DFT-r2SCAN predicts that SmRu2Ge2 (I4/mmm) has a shortest Ru–Ge distance of 2.43 Å and a shortest Sm–Ru distance of 3.27 Å.

DFT-r2SCAN predicts that AlNi₄Hf₂Si₃ (P-4m2) has a mean Bader effective charge QB of Hf of 1.77 e, a mean Bader effective charge QB of Ni of -1.26 e, a mean Bader effective charge QB of Al of 1.97 e and a mean Bader effective charge QB of Si of -0.16 e.

r²SCAN+rVV10 predicts that HfPu₂Rb₂Se₆ (C2/m) has an occupation n_4p per Se atom of 4.7 and an occupied Se 4p band center relative to the valence band maximum of -2.76 eV.

r²SCAN shifted to the HSE06 gap + spin-orbit coupling predicts that PbCa₃Po₄ (Pmmm) has a long-wavelength refractive index of 3.43, a high-frequency dielectric constant ε∞ of 11.7, an index of refraction at 589 nm of 3.14, a long-wavelength birefringence of 0.631, a birefringence at 589 nm of 2.059 and a threshold energy for direct absorption of 1 per micrometer of 1.21 eV.

DFT-r2SCAN predicts that In₅Pt₂Sr (Immm) has a N(EF) including spin-orbit coupling of 0.28 per eV per atom.

DFT-r2SCAN gives IrBaAs₂ (Cmcm) a single-crystal elastic constant C11 of 142 GPa, a single-crystal elastic constant C12 of 43.5 GPa, a single-crystal elastic constant C13 of 63.6 GPa, a single-crystal elastic constant C22 of 130 GPa, a single-crystal elastic constant C23 of 49.4 GPa and a single-crystal elastic constant C33 of 145 GPa.

r²SCAN+rVV10 gives Sm₂NdK₃S₆ (C2/m) (remark: 4f levels left out) an E_hull of 1 meV/atom and a calculated density of 3.88 g cm⁻³.

DFT-r2SCAN gives Bi₄B₄O₁₄ (P-1) an occupation n_2p per O atom of 4.8 and an occupied O 2p band center relative to the valence band maximum of -3.40 eV.

r²SCAN+rVV10 predicts that C₈H₆MoO₃ (P2₁/c) has a b-axis hole effective mass of 9.4 mₑ, a hole effective mass along [10−1] of 31 mₑ and a hole effective mass along [101] of 48 mₑ.

r²SCAN+U+rVV10 predicts that Mn₂CuCsCl₈ (P-3) has a main component Vzz of the EFG tensor at Cs of 2.62 ×10²¹ V/m², an EFG asymmetry parameter η at the Cs site of 0.00, an abs(CQ) for Cs of 0.217 MHz, a highest Cs NQR frequency of 0.047 MHz, a main component Vzz of the EFG tensor at Cu of -0.44 ×10²¹ V/m² and an EFG asymmetry parameter η at the Cu site of 0.00.

DFT-r2SCAN predicts that MgCa (Pm-3m) has a bulk elastic modulus of 27 GPa.

DFT-r2SCAN predicts that SrMgAg2Al2 (P-3m1) has an average Bader volume of Sr of 21.4 Å³, an average Bader volume of Mg of 6.3 Å³, an average Bader volume of Ag of 33.6 Å³ and an average Bader volume of Al of 19.9 Å³.

r²SCAN+rVV10 predicts that K₂SiSeS₂ (C2/m) has a main component Vzz of the EFG tensor at Si of -3.32 ×10²¹ V/m², an EFG asymmetry parameter η at the Si site of 0.71, a main component Vzz of the EFG tensor at Se of 30.0 ×10²¹ V/m² and an EFG asymmetry parameter η at the Se site of 0.07.

r²SCAN+rVV10 predicts that Ag₃SrSe₃ (R-3) has an Ag 4d partial density of states at the Fermi level per eV per Ag atom of 0.36, a Sr 4d partial density of states at the Fermi level per eV per Sr atom of 0.17 and a Se 4p partial density of states at the Fermi level per eV per Se atom of 1.05.

DFT-r2SCAN predicts that Sc₄CSb₂ (I4/mmm) has an occupation n_3d per Sc atom of 1.9, a DOS-weighted average of E − EF over occupied Sc 3d states of -2.58 eV, an occupation n_2p per C atom of 3.5, a DOS-weighted average of E − EF over occupied C 2p states of -3.15 eV, an occupation n_5s per Sb atom of 1.6 and a DOS-weighted average of E − EF over occupied Sb 5s states of -10.16 eV.

DFT-r2SCAN predicts that ZnPt₄Ca₂Sb₃ (P-4m2) has a hyperbolic bandwidth of 0.00 eV and an average interband ε₂ between 800 and 2500 nm of 25.

r²SCAN+rVV10 gives C₁₂H₁₉Cl₃O₃Si₂ (P-1) a shortest H–C distance of 1.08 Å, a shortest C–O distance of 1.35 Å, a nearest-neighbour C–C distance of 1.39 Å, a shortest Si–C distance of 1.82 Å and a shortest Si–Cl distance of 2.04 Å.

DFT-r2SCAN predicts that Nd₂O₂S (P-3m1) has an average Bader volume of Nd of 17.5 Å³, an average Bader volume of O of 15.0 Å³ and an average Bader volume of S of 28.4 Å³.

r²SCAN+rVV10 predicts that C₂₆H₂₀CoN₁₀S₂ (C2/m) has a hole effective mass along the a axis of 18 mₑ.

DFT-r2SCAN gives GaZn₂Ag₉ (P4/mmm) an average interband ε₂ between 800 and 2500 nm of 26.

r²SCAN+rVV10 predicts that Np₂Cl₈F (P-1) has a bulk elastic modulus of 15 GPa.

r²SCAN+rVV10 predicts that CuTl₂Br₄ (P4/mmm) has a ΔE to next VB (same spin) of 0.17 eV.

r²SCAN+U+rVV10 predicts that RbMn2PuCl8 (R32) has an on-site magnetic moment m_Mn of 4.26 μB and an on-site magnetic moment m_Pu of 4.74 μB.

DFT-r2SCAN predicts that Mg₆La₂Si₃ (P-62m) has a wavelength of the reflectance dip of 480 nm and a dip reflectivity R_dip of 52 %.